formula	space group	theory	result
Ba3GaTiN4	C2/c	r2SCAN meta-GGA	calculated minimum direct band gap 1.45 eV
Ge1 O5 Ti2	P2_1/c	r²SCAN+U	calculated minimum direct band gap 1.65 eV
Sr2PbHf6O16	R-3	HSE06 hybrid DFT	calculated minimum direct band gap 4.85 eV; calculated SOC-corrected band gap 4.74 eV; density ρ 8.96 g/cm3; ΔE vs. competing phases 7 meV atom⁻¹
F1 Nb1 O3 Sn1	Pna2_1	HSE06 hybrid DFT	calculated minimum direct band gap 3.46 eV; density ρ 5.27 g/cm3; ΔE vs. competing phases 20 meV atom⁻¹
Al12 Be2 Na1 Ni7 O36 Sc1	P-6	r2SCAN meta-GGA	calculated minimum direct band gap 0.22 eV
BiGaO3	Cmc21	HSE06 hybrid DFT	calculated minimum direct band gap 3.96 eV
Ag2 Cd1 Ge1 Te4	I-4	r²SCAN+rVV10	calculated minimum direct band gap 0.36 eV
Al2Ge3N4	Pca21	r2SCAN meta-GGA	calculated minimum direct band gap 0.31 eV
CsBaSi2NH6F22	P1	HSE06 hybrid DFT	calculated minimum direct band gap 6.94 eV
Co3 O5 Te1	P-1	r²SCAN+U+rVV10	calculated minimum direct band gap 2.10 eV
Ca3 Cu1 O6 Os1	R-3c	HSE06 hybrid DFT	calculated minimum direct band gap 2.14 eV
Hf1 N5 Ni1 Y3	C2/m	r2SCAN meta-GGA	calculated minimum direct band gap 0.51 eV